Simulation summary

r2SCAN-D4//ωB97X-D3(BJ) gives the gas-phase oxidative addition W(CO)5 + PH3 → WH(PH2)(CO)5 (remark: the same calculation in ωB97M-V missed its lab check on transition metals' reaction enthalpies; a species has a lower, rearranged form) a reaction enthalpy at 298 K of -33.6 kJ/mol.
PBE0-D3(BJ)//ωB97X-D3(BJ) predicts that the gas-phase ligand exchange InHCl2 + AlH3 → InH2Cl + AlH2Cl (remark: not checked against measurements) has a reaction enthalpy at 298 K of -56.0 kJ/mol.
ωB97M-V//ωB97X-D3(BJ) predicts that the reaction of Al(NH2)2Cl with NH3 to form Al(NH2)3 and HCl in the gas phase has a reaction enthalpy at 298 K of 79.1 kJ/mol, a Gibbs energy of reaction at 100 °C and 1 bar of 80.3 kJ/mol, a Gibbs energy of reaction at 200 °C and 1 bar of 80.6 kJ/mol, a Gibbs energy of reaction at 300 °C and 1 bar of 80.8 kJ/mol and a Gibbs energy of reaction at 400 °C and 1 bar of 80.8 kJ/mol.
CCSD(T)//ωB97X-D3(BJ) gives the reaction of Hf(CH3O)4 with HCOOH to form Hf(CH3O)3(HCOO) and CH3OH in the gas phase (remark: the same calculation in ωB97M-V missed its lab check on transition metals' reaction enthalpies) a reaction enthalpy at 298 K of -36.0 kJ/mol.
PBE0-D3(BJ)//ωB97X-D3(BJ) gives the reaction of HfCl4 with HBr to form HfBrCl3 and HCl in the gas phase (remark: the same calculation in ωB97M-V missed its lab check on transition metals' reaction enthalpies) a reaction enthalpy at 298 K of 0.5 kJ/mol.
r2SCAN-D4//ωB97X-D3(BJ) predicts that the gas-phase oxidative addition Pt(CH3)2(CO)2 + CH3OH → PtH(CH3O)(CH3)2(CO)2 (remark: the same calculation in ωB97M-V missed its lab check on transition metals' reaction enthalpies; the path may end in a higher isomer of the product) has a reaction enthalpy at 298 K of 111.4 kJ/mol.
PBE0-D3(BJ)//ωB97X-D3(BJ) gives the reaction of SiHCl2NH2 with NH3 to form SiHCl(NH2)2 and HCl in the gas phase a reaction enthalpy at 298 K of 28.0 kJ/mol.
ωB97M-V//ωB97X-D3(BJ) gives the reaction of InH(CH3)2 with H2 to form InH2(CH3) and CH4 in the gas phase a reaction enthalpy at 298 K of -38.3 kJ/mol, a Gibbs energy of reaction at 100 °C and 1 bar of -43.7 kJ/mol, a Gibbs energy of reaction at 200 °C and 1 bar of -45.0 kJ/mol, a Gibbs energy of reaction at 300 °C and 1 bar of -46.1 kJ/mol and a Gibbs energy of reaction at 400 °C and 1 bar of -47.0 kJ/mol.